First-principles data

compound	space group	system	method	remark	result
ZnO (wurtzite), Cd content 41.7% of cation sites	-	fully relaxed, single Zn₂₈Cd₂₀O₄₈ SQS	DFT-LDA	not checked against measurements	lattice constant a 3.335 Å; lattice constant c 5.353 Å
t-HfO₂ (space group P42/nmc) co-doped with 12.5% Gd and 6.25% Ce on cation sites plus 3.12% compensating V_O per O site	-	fully relaxed, single Hf₂₆Gd₄Ce₂O₆₂ SQS	HSE06 on r²SCAN+rVV10 geometries	not checked against measurements; the polar phase is strongly distorted; the tetragonal cell is distorted, and is tetragonal only on average; 4f levels left out	highest filled level relative to the polar Pca21 phase's (aligned at the anions) -0.05 eV; lowest empty level relative to the polar Pca21 phase's (aligned at the anions) -0.05 eV
amorphous InGaO_x (In/Ga = 3/1)	-	In atom (bonded to 5 O; 3.08 Å from the defect) at interstitial H (charge -1; as H on metal; nearest metals In at 1.8 Å, In at 2.2 Å, In at 2.5 Å, In at 3.0 Å and In at 3.1 Å)	LAK on r²SCAN geometries	such values missed their lab check, which had only other elements; a learned potential made the glass; usually not the lowest form at this charge	quadrupole coupling C_Q of ¹¹⁵In 203 MHz
ZrN	Fm3̄m	ruthenium diffusion via vacancies, substitutional on the Zr site, paired with a Zr vacancy, chemical potentials limited by the elemental phases or spontaneous vacancy formation, competing compounds neglected	PBEsol on r²SCAN geometries	the same calculation in r2SCAN missed its lab check; a lower path may be missing; diffusion in real samples may be far faster	activation energy of diffusion with equilibrium vacancies (Zr-rich) 5.57 eV; activation energy of diffusion with equilibrium vacancies (N-rich) 2.60 eV